Calculations on MgFeO(BO₃) warwickite with PBEsol, on the structure from r2SCAN+U, of the electrons alone, at long wavelengths yield a refractive index in PBEsol of 2.762 and a birefringence in PBEsol of 1.041.